DFT results

HSE predicts that orthorhombic perovskite yttrium scandate has a phonon thermal conductivity in the direction of highest conductivity at 300 K from HSE06 Boltzmann transport calculations of 3.54 W m⁻¹ K⁻¹. HSE predicts that ScIn(BO3)2 (space group R-3) (temperature: 300) has a phonon thermal conductivity in the direction of highest conductivity at 300 K from HSE06 Boltzmann transport calculations of 14.03 W m⁻¹ K⁻¹, an average isotopically pure lattice thermal conductivity at 300 K (BTE, HSE06) of 13.52 W m⁻¹ K⁻¹, a τ_4ph⁻¹/τ_tot⁻¹ for heat-carrying phonons at T = 300 K (HSE06, Boltzmann equation) of 3.7 %, a HSE06 BTE mean free path Λ_50 at 50% thermal conductivity accumulation at 300 K of 51.6 nm, a κ_L along a at 300 K (HSE06, BTE) of 14.03 W m⁻¹ K⁻¹ and a κ_ph,b (300 K, HSE06 BTE) of 14.03 W m⁻¹ K⁻¹. HSE gives AgZn2AlTe4 (space group I-42m) (temperature: 300) a phonon thermal conductivity in the direction of highest conductivity at 300 K from HSE06 Boltzmann transport calculations of 4.95 W m⁻¹ K⁻¹, an average isotopically pure lattice thermal conductivity at 300 K (BTE, HSE06) of 4.91 W m⁻¹ K⁻¹, a τ_4ph⁻¹/τ_tot⁻¹ for heat-carrying phonons at T = 300 K (HSE06, Boltzmann equation) of 18.8 %, a HSE06 BTE mean free path Λ_50 at 50% thermal conductivity accumulation at 300 K of 163.6 nm, a κ_L along a at 300 K (HSE06, BTE) of 4.95 W m⁻¹ K⁻¹ and a κ_ph,b (300 K, HSE06 BTE) of 4.95 W m⁻¹ K⁻¹. HSE gives CaLu2O4 (space group Pnma) a phonon thermal conductivity in the direction of highest conductivity at 300 K from HSE06 Boltzmann transport calculations of 4.44 W m⁻¹ K⁻¹.